DFT results

When Fe$_4$AlGe (C2/m) is calculated with r²SCAN (remark: 43% if the elements aren't told apart), the area fraction of the dominant facet family in the Wulff shape is 27 %.